Compound & Symmetry & Case & Functional & Remark & Result \\
\hline
TiFe$_3$C & Pm$\bar{3}$m, no. 221 & W substituting for Ti, substituted fraction x = 1/8 & vdW-DF-cx & - & density of states within about 0.4 eV of the Fermi energy 0.639 states/eV per atom \\
Mo$_2$Ir$_5$Pt & Amm2, no. 38 & W substituting for Mo (site 2 of 2), substituted fraction x = 1/8 & r²SCAN & - & density of states within about 0.4 eV of the Fermi energy 0.699 states/eV per atom \\
Ta$_5$GaSi$_2$ & I4/mcm, no. 140 & neutral Ga vacancy, supercell size: 32 atoms & HSE & - & density of states within about 0.4 eV of the Fermi energy 0.310 states/eV per atom \\
Ti$_3$Te$_2$ & I4/mmm, no. 139 & neutral Te-on-Ti antisite (9-fold site), supercell size: 45 atoms & rVV10 & - & density of states within about 0.4 eV of the Fermi energy 0.842 states/eV per atom \\
Ti3Co3Pt2Al2 & C2/m & - & GGA-PBEsol & - & density of states within about 0.4 eV of the Fermi energy 0.847 states/eV per atom; near-E$_F$ spin polarization 5.58 %; max. atomic spin moment m$_s$ 1.088 Bohr magnetons \\
YCu2Al3 & P6/mmm & - & DFT-LDA & - & density of states within about 0.4 eV of the Fermi energy 0.278 states/eV per atom \\
Ti2RuRh & Fm-3m & neutral Ru vacancy, 32-atom cell & HSE & - & density of states within about 0.4 eV of the Fermi energy 0.629 states/eV per atom \\
W3Si5C8 & Cm & Ga substituting for Si (site 5 of 5), 1 in 10 & GGA-PBEsol & - & density of states within about 0.4 eV of the Fermi energy 0.238 states/eV per atom \\
La$_2$ZnSi & P2$_1$/m, no. 11 & neutral Zn-on-La antisite (next to 4 Si and 3 Zn), supercell size: 32 atoms & HSE & - & density of states within about 0.4 eV of the Fermi energy 0.680 states/eV per atom \\
Ti$_3$Ir$_4$In & P4/mmm, no. 123 & neutral Ti vacancy (site 3 of 3), supercell size: 32 atoms & GGA-PBEsol & - & density of states within about 0.4 eV of the Fermi energy 0.550 states/eV per atom \\
MnNiS$_4$ & Imma, no. 74 & N substituting for S (next to 2 Mn and 1 Ni), N doping level: 12.5% & DFT-LDA & not the ground state & density of states within about 0.4 eV of the Fermi energy 0.485 states/eV per atom; near-E$_F$ spin polarization -6.43 %; net spin magnetic moment per cell 4.111 Bohr magnetons; max. atomic spin moment m$_s$ 2.197 Bohr magnetons \\
Zr3TiNb2Sb2 & I4mm & - & r²SCAN & - & density of states within about 0.4 eV of the Fermi energy 0.675 states/eV per atom; VRH shear modulus G 62.36 GPa; Young's modulus (Voigt–Reuss–Hill average) 160.6 GPa; enthalpy of mixing ΔH$_{mix}$ from the P4/mmm end members Ti$_2$NbSb and Zr$_2$NbSb 23.93 meV/atom; isotropic Poisson ratio (VRH) 0.287; longitudinal wave speed c$_L$ in a polycrystal 5.234 km/s \\
LaPt$_2$Zn$_2$ & I4/mmm, no. 139 & Au substituting for Zn, substituted fraction x = 1/10 & GGA-PBEsol & - & density of states within about 0.4 eV of the Fermi energy 0.441 states/eV per atom \\
Au$_2$Cu$_2$SnBi & I4mm, no. 107 & Ni substituting for Au (next to 1 Au, 4 Bi, 4 Cu and 1 Sn), substituted fraction x = 1/10 & GGA-PBEsol & - & density of states within about 0.4 eV of the Fermi energy 0.344 states/eV per atom \\
gamma-Nb$_4$N$_3$ & I4/mmm, no. 139 & Hf substituting for Nb (5-fold site), substituted fraction x = 1/20 & GAM & - & density of states within about 0.4 eV of the Fermi energy 0.423 states/eV per atom \\
Au$_3$Ag$_2$In & P2/m, no. 10 & - & TM & - & density of states within about 0.4 eV of the Fermi energy 0.299 states/eV per atom \\
Ca$_2$SnSb$_2$ & C2/m, no. 12 & - & GGA-PBEsol & - & density of states within about 0.4 eV of the Fermi energy 0.394 states/eV per atom \\
VS2 & Cmcm & - & r2SCAN+D3(BJ) & - & density of states within about 0.4 eV of the Fermi energy 0.274 states/eV per atom; near-E$_F$ spin polarization -52.46 %; max. atomic spin moment m$_s$ 0.947 Bohr magnetons \\
ordered HfTa$_{0.5}$Nb$_{1.5}$C$_3$ & P$\bar{3}$m1, no. 164 & - & vdW-DF3-opt2 & - & density of states within about 0.4 eV of the Fermi energy 0.327 states/eV per atom \\
Rh$_3$Pt & I4/mmm, no. 139 & neutral Rh vacancy (site 2 of 2), supercell size: 32 atoms & HSE & - & density of states within about 0.4 eV of the Fermi energy 1.021 states/eV per atom \\
hexagonal close-packed Ru & - & substitutional Cu, 4.17% Cu-doped, under +1.6% (0001) epitaxial strain & GGA-PBEsol & - & density of states within about 0.4 eV of the Fermi energy 0.880 states/eV per atom \\
Ti$_{13}$Si$_3$ & Pmm2, no. 25 & - & HSE03 & - & density of states within about 0.4 eV of the Fermi energy 0.751 states/eV per atom \\
NiAu$_7$ & Fm$\bar{3}$m, no. 225 & Ag substituting for Au (next to 10 Au and 2 Ni), substituted fraction x = 1/28 & r²SCAN & doubtful & density of states within about 0.4 eV of the Fermi energy 0.464 states/eV per atom \\
Ti$_3$WSi$_8$ & C222, no. 21 & - & optB86b-vdW & - & density of states within about 0.4 eV of the Fermi energy 0.344 states/eV per atom \\
PdAu3In3Sn3 & P3m1 & neutral Au-on-In antisite (next to 4 Au, 3 In and 3 Sn), 30-atom cell & r2SCAN+SOC & - & density of states within about 0.4 eV of the Fermi energy 0.321 states/eV per atom \\
CaPd$_4$In$_2$ & P4$_2$/mnm, no. 136 & - & r2SCAN+rVV10 & - & density of states within about 0.4 eV of the Fermi energy 0.439 states/eV per atom \\
Ti$_5$Se$_4$ & I4/m, no. 87 & La substituting for Ti (7-fold site), La doping level: 10% & r2SCAN+SOC & - & density of states within about 0.4 eV of the Fermi energy 0.707 states/eV per atom \\
Mg2NiSi & P63/mmc & (10-10) surface, 10.6 Å film & HSE & - & density of states within about 0.4 eV of the Fermi energy 0.273 states/eV per atom \\
In4Sb3Se & I-42m & neutral In-on-Se antisite, 32-atom cell & r2SCAN+D3(BJ) & - & density of states within about 0.4 eV of the Fermi energy 0.158 states/eV per atom \\
Ta$_5$B$_2$Si & Fmmm, no. 69 & - & WC & - & density of states within about 0.4 eV of the Fermi energy 0.345 states/eV per atom \\
Ti6PtAu & Pm-3 & - & r²SCAN & - & density of states within about 0.4 eV of the Fermi energy 1.094 states/eV per atom \\
Ba2TiNbO6 & P4/mmm & neutral Nb interstitial, 30-atom cell & AM05 & - & density of states within about 0.4 eV of the Fermi energy 0.306 states/eV per atom \\